Calculated properties

compound, symmetry, case, functional, remark, result
MgZn3Se4, P-43m, "Sc on Zn's site, an ordered alloy, in the growth that favours it most, with chemical potentials relative to the elements of -2.4 eV for Sc and 0 eV for Zn", r²SCAN with HSE06 band edges + a polaron self-interaction correction, not checked against measurements, ΔE_f(q = 0) with the Fermi energy at the VBM 1.49 eV
CHCHCHC* → CCHCHC* + H* on the Mo/Si-terminated (110) surface of tetragonal MoSi2, -, -, RPBE//rev-vdW-DF2, -, energy barrier for the surface reaction from the adsorbed initial state 0.97 eV
hydroxylated anatase TiO2 (001) facet with 4.7 singly coordinated OH groups per nm², -, "surface Ti atom (bonded to 6 O; 1.6 Å below the adsorbate-free surface's top heavy atom) beside reacted MeSO3H (split into CH3O3S (on Ti) and H (on O)), surface coverage 0.78 nm⁻²", r²SCAN+rVV10, the real surface's full reconstruction is left out; other products may be lower, d_min(Ti–O) 1.71 Å; d_max(Ti–O) 2.49 Å
Re, P6_3/mmc, "under (0001)[2-1-10] shear, all other stress components relaxed", r2SCAN meta-GGA, "in r2SCAN the structure is unstable, or nearly so, even before it's strained", shear stress (true) at 1.4% applied shear strain 2.31 GPa; shear stress (true) at 3.5% applied shear strain 5.72 GPa; shear stress (true) at 7% applied shear strain 11.2 GPa; shear stress (true) at 10.5% applied shear strain 15.8 GPa; shear stress (true) at 12.2% applied shear strain 16.9 GPa; shear stress (true) at 13% applied shear strain 17.0 GPa
"amorphous HfO2 with 6.7 OH per nm², then modified (OH replaced by Cl: 0.8 per nm²)", -, "recoil ejection of HfCl from the surface, kick along the outward normal to the group HfCl as a whole, which has 6 Hf-O bonds to the surface and whose Hf lies 2.19 Å below the highest atom, 1.19 nm² cell at 0 K, one trajectory after a recoil of 14.72 eV, the departing fragment being the kicked atoms with any ligands that hung on them, less any that have broken away", r²SCAN molecular dynamics, "may be off, as the trajectory didn't conserve energy well; a learned potential made the glass", maximum restoring force on the departing fragment 6.92 eV/Å; rise of the leaving fragment at the point of greatest force pulling it back 2.54 Å
the aqueous cleavage of the Sc-O bond of ScCl2(H2O)-OSc(OH)2(H2O) (a cluster model of Sc2O3) by H3PO4, -, "3 further explicit waters, etchant at 1 mol/L, a path on which the metal first binds the new group", LC-ωPBE-D3(BJ)/SMD//B3LYP-D4, "this method missed its lab check; the change with temperature is unreliable; the metal has fewer neighbors than in many solids, so may react far more easily than its film; the metal may hold too few waters; ωB97M-V's barriers on metals are below measured ones; forms with a further bridge, which can be much lower, were left out", log10 of the pseudo-first-order Eyring rate constant per bond in s⁻¹ at 80 °C and 1 mol/L etchant 6.1; log10 of the pseudo-first-order Eyring rate constant per bond in s⁻¹ at 160 °C and 1 mol/L etchant 7.1
α-Al2O3, -, "tungsten atom occupying an aluminum lattice site (W(Al)), M_tot = 3 μ_B at q = 0, M_tot = 2 μ_B at q = -1", HSE06 hybrid DFT, a lower state was found, (0/−) CTL above the VBM 7.15 eV; (0/−) CTL below the CBM 0.97 eV
"amorphous mixed oxide of indium, gallium and zinc in the atomic proportions 1:2:1", -, "Zn atom (bonded to 4 O; 3.14 Å from the defect) at interstitial H (charge -1; as H on metal; nearest metals In at 1.7 Å, Ga at 1.8 Å, Ga at 2.5 Å, Zn at 3.1 Å and Ga at 3.4 Å)", r2SCAN meta-GGA, "such values missed their lab check; a learned potential made the glass; usually not the lowest form at this charge; includes a lasting rearrangement of the glass; the sign means little, as η is near 1", electric quadrupole interaction constant C_Q(⁶⁷Zn) 13.5 MHz; quadrupolar asymmetry parameter η_Q 0.99
one Br atom on free-standing monolayer 1H-WS2 with a double S vacancy spanning both faces at minimum separation, -, at the transition state for permeation, rev-vdW-DF2 on r²SCAN+rVV10 geometries, bonds of the sheet break open; new bonds form within the sheet; an electronic state is unsure, total magnetic moment 1 μ_B
"Si(100)-(2×1), with one NH2 and one H on each dimer, and every NH2 on the same side of the row", -, "band of the rock of NH2 bonded to Hf and Si (one mode per cell) at the reacting site after the step N-H* + HfCl4 → N-HfCl3* + HCl, 1.2 nm² cell", r²SCAN+rVV10, not checked against measurements; the product may have lower forms, surface-normal component of the infrared intensity per cell 0.2 km/mol
a Si vacancy near the interface of HfSiO4 on Si(001), -, "8.6 Å into the Si from interface 1, the upper (001) face of Si against HfSiO4, at a site bonded to 4 Si", HSE06 hybrid DFT, one site in one model, "spin-only total magnetic moment of the supercell, charge state +2 0.00 μ_B; shortest distance between Si atoms on opposite sides of the vacancy, charge state +2 3.82 Å"
amorphous Ga-Zn mixed oxide with a molar Ga-to-Zn ratio of 1:1, -, "O atom (bonded to 1 Ga and 2 Zn; to 1 Ga and 3 Zn without the defect; 2.62 Å from the defect) at an O vacancy (charge +2; the missing O was bonded to 4 Zn; nearest metals Zn at 2.3 Å, Zn at 2.5 Å, Zn at 2.7 Å, Zn at 2.7 Å and Ga at 3.3 Å)", HSE06 on r²SCAN geometries, such values missed their lab check; a learned potential made the glass, ¹⁷O quadrupole coupling constant (C_Q) 4.34 MHz
ZnO, -, "sodium atom occupying a zinc lattice site paired with a sodium atom occupying a zinc lattice site (Na(Zn)–Na(Zn)), charge -1, spin 1/2, about Cs symmetry, nucleus: Na with 4 O at 2.15 to 2.25 Å, part of the defect, 2.25 Å from the atom with the most spin", DD-PBE0 on HSE06 geometries, -, sodium-23 electric quadrupole coupling constant eQV_zz/h 4.28 MHz; ∫(ρ↑ − ρ↓) dV over the atom's Voronoi cell 0.004 electrons
polar orthorhombic (Pca21) ZrO2 with Ca on 3.12% of the cation sites and Nb on 6.25% of the cation sites, -, "no applied stress, Zr29Nb2CaO64 quasirandom supercell (one configuration), homogeneous reversal via polar-spacer layer interchange", HSE06 on r²SCAN+rVV10 geometries, "not checked against measurements; the band's highest image may be no saddle; may be too low, as this method's own top may lie elsewhere; another path to the same state is lower", switching barrier E_b 33.1 meV per formula unit
"initially bare Rh(100), after adsorbing 10.5 H per nm²", -, 1.15 nm² cell, r²SCAN+rVV10, its electronic state is in doubt; r2SCAN+rVV10's magnetism here may be an artefact, "mean net atomic charge (Bader) before modification, surface Rh that gains 2 added H neighbors -0.04 e; mean atoms-in-molecules (AIM) Bader charge after the modification for surface Rh having 2 added H in its coordination shell 0.11 e; average initial length of the Rh–Rh back bonds left unbroken by the modification, for surface Rh atoms that bond to 2 added H 2.650 Å; post-modification average Rh–Rh back-bond distance (unbroken bonds) at surface Rh sites with 2 added H 2.666 Å"
AlN, -, "interstitial titanium atom (Ti(i)), defect charge +2, spin magnetic moment 2 μ_B", DFT (PBEsol), -, minimum titanium–nitrogen separation r_min 1.99 Å; radial force constant of the shortest Ti–N pair 11.1 eV/Å²; d(Ti–N) for the 2nd–3rd nearest N atoms 2.15 Å; Ti–N stretching force constant for the 2nd to 3rd nearest N atoms 5.9 eV/Å²; 4th to 5th shortest Ti–N interatomic distance 2.25 Å; radial spring constant between titanium and the 4th to 5th closest nitrogen atoms 2.7 eV/Å²
a 6-atom Bi cluster on Ir(111), -, "lowest form found, unreacted with the surface", RPBE, "the same calculation in r2SCAN+rVV10 missed its lab check; a much lower form may have been missed; a larger cell may hold a lower, longer shape", "energy gain per atom on clustering of isolated adatoms (positive if clustering is favourable) -0.28 eV; energy to remove one atom from the cluster as an isolated adatom -0.65 eV; cohesive energy per atom of the adsorbed cluster, including its bonding to the surface, vs. free atoms (positive = bound) 3.37 eV; E_frag (4 + 2 atoms, fragments adsorbed) -0.91 eV; E_frag (3 + 3 atoms, fragments adsorbed) -0.99 eV"
wet-etch reaction in which HF in water breaks the Si-Si bond of silicon modeled as a Si(SiH3)(OH)2-SiH3 cluster, -, "explicit solvation by 2 further H2O, 1 mol dm⁻³ etchant, by an associative mechanism", LC-ωPBE-D3(BJ)/SMD//B3LYP-D4, this method missed its lab check; the change with temperature is unreliable, log10 of the pseudo-first-order Eyring rate constant per bond in s⁻¹ at 80 °C and 1 mol/L etchant -3.4
RuAl, Pm-3m, "rhodium diffusion via vacancies, substitutional on the Al site, paired with V_Al", RPBE on r²SCAN geometries, "the same calculation in r2SCAN missed its lab check; a lower, disordered structure isn't counted; an upper bound; the vacancy wasn't relaxed in its final electronic state", activation energy of diffusion at a fixed vacancy concentration 2.65 eV
Zn2SnO4 (P4122) with Cl on 1.56% of the O sites (7.7×10²⁰ cm⁻³), -, "periodic array of neutral dopants, site beside 3 Zn and 1 Sn, at the undoped r2SCAN lattice, no spin-orbit coupling", TASK on r²SCAN geometries, not checked against measurements, "Fermi energy referenced to the CBM (RBA, dopant-free host, same electron density) 0.888 eV; electronic density of states at E_F from the undoped band structure, rigidly filled with the same number of conduction electrons 1.6e+21 per eV per cm³"
gaseous MgCp(SiH3), -, name: (cyclopentadienyl)(silyl)magnesium, binary-encounter-Bethe (BEB) theory on G0W0 levels//ωB97X-D3(BJ), not checked against measurements, total electron-impact ionization cross section at 10 eV 0.592 Å²; total electron-impact ionization cross section at 12 eV 1.93 Å²; total electron-impact ionization cross section at 15 eV 4.72 Å²; total electron-impact ionization cross section at 20 eV 9.35 Å²; total electron-impact ionization cross section at 30 eV 15.4 Å²; total electron-impact ionization cross section at 50 eV 19.4 Å²
c-BN, -, "cobalt atom occupying a boron lattice site (Co(B)), charge -1, spin 3/2, about Td symmetry, nucleus: B with 4 N at 1.50 to 1.58 Å, 2.59 Å from the atom with the most spin, mean of 12 alike", PBEsol on HSE06 geometries, -, isotropic ¹¹B hyperfine coupling constant 0.42 MHz; axial part b of the boron-11 hyperfine tensor (where A∥ = a + 2b) 1.12 MHz; ¹¹B quadrupolar coupling constant C_Q -0.56 MHz; ∫(ρ↑ − ρ↓) dV over the atom's Voronoi cell 0.012 electrons
"amorphous mixed oxide of indium, gallium and zinc in the atomic proportions 2:1:3", -, "O atom (neighbours Zn at 1.91 Å (which has 4 O), Zn at 1.92 Å (4 O), Zn at 1.98 Å (4 O), Zn at 2.07 Å (4 O)), quenched structure 4, no defects, broadening of 1 eV, energy axis shifted so the ZnO peak matches experiment", r²SCAN with half a core hole, not checked against measurements; a learned potential made the glass, cross section at the 1st of 2 maxima in the O K-edge NEXAFS spectrum 1.10 Mb; O K-edge absorption cross section at the 2nd of 2 peaks 0.70 Mb
"dangling bond on a Si atom bonded to three O atoms, near the interface of nitrided SiO2 on Si0.75Ge0.25(110) strained to Si", -, "6.1 Å into the amorphous SiO2 from interface 1, total charge 0, reaction: Si• + HF → Si-F + H", RPBE, "one path at one site in one model; the released atom ends up bonded, not free; not checked against measurements", "apparent reaction barrier measured from the isolated neutral dangling bond and gaseous HF 0.92 eV; final-state energy, E_FS, with the bare neutral dangling bond and HF in the gas phase as the energy zero -1.47 eV"
BP, F-43m, "under (111)[1-10] shear, all other stress components relaxed", r2SCAN meta-GGA, -, minimum acoustic wave modulus ρv_min² (28% shear strain) 16.6 GPa
RuTi, Pm-3m, "fluorine interstitial migration, at the highest-energy saddle point for 3D diffusion, F coordinated by 2 Ti and 3 Ru", r2SCAN meta-GGA, "rough, from a coarse k-mesh", relaxation volume 13.6 Å^3
O vacancy with 2 N in place of 2 O beside it near the interface of amorphous SiO2 on β-Ga2O3(-201), -, "at a depth of 1.0 Å inside the β-Ga2O3, measured from interface 1", HISS, one site in one model; a metastable level in HSE06; involves a charge at which two N have bonded as N2 or its anion; the defect moves or rebonds away from this site; includes a wider rearrangement of the stack; the same calculation in HSE06 missed its lab check, (+4/+3) trap energy level above the β-Ga2O3 valence band (E_T − E_V) 2.88 eV; (+3/+2) trap energy level above the β-Ga2O3 valence band (E_T − E_V) 2.43 eV
gas-phase protolysis Rh(MeCp)(chd) + HBr → Rh(chd)Br + MeCpH, -, "MeCpH: 1-methylcyclopentadiene, chd: 1,3-cyclohexadiene", transition-state theory with Eckart tunneling on ωB97M-V//ωB97X-D3(BJ), this method missed its lab check on rates; a lower saddle may exist, log10 of the reaction efficiency k/k_coll at 100 °C in the high-pressure limit -14.1; log10 of the reaction efficiency k/k_coll at 200 °C in the high-pressure limit -12.1; log10 of the reaction efficiency k/k_coll at 300 °C in the high-pressure limit -10.8; log10 of the reaction efficiency k/k_coll at 400 °C in the high-pressure limit -9.8
a single Zn adatom on monolayer MoSe2, -, unreacted with the surface, r²SCAN+rVV10, this method missed its lab check, adsorption energy relative to the isolated gas-phase atom (positive = exothermic) 0.20 eV
Ge–Si oxidation by H2O2(aq) in SiGe modeled as the GeH2(SiH3)-SiH3 cluster, -, "[etchant] = 1 mol/L, no additional explicit waters, single-step oxidation", ωB97M-V/SMD//B3LYP-D4, this method missed its lab check, "electronic energy of the reactant complex relative to the isolated reactants -14.0 kJ mol⁻¹; electronic energy of the transition state relative to the separated reactants (Ge-O forms, Si-O forms, Ge-Si breaks and O-O breaks) 114.9 kJ/mol; electronic energy change from the isolated reactants to the product complex -448.7 kJ mol⁻¹"
InSb, -, "rhodium atom occupying an indium lattice site (Rh(In)), Δμ_i = 0 for all elements, relative to the elemental phases", HSE06 hybrid DFT, an unsure finite-size correction; a hybrid suits this metal reservoir poorly; not checked against measurements, midgap formation energy 1.27 eV; lowest-formation-energy charge state at midgap 0.00 e; ΔE_f(q = 0) with the Fermi energy at the VBM 1.27 eV
zinc-blende InP, F-43m, "Pt on In's site, net spin 2 μB at charge +1 and 3 μB at charge 0", HSE06 hybrid DFT, "the spin is unsure; from an extrapolated curve; such barriers missed their lab check, and real ones can be far lower", "classical h⁺ capture barrier (CCD curve crossing, q_initial = 0) 0.06 eV"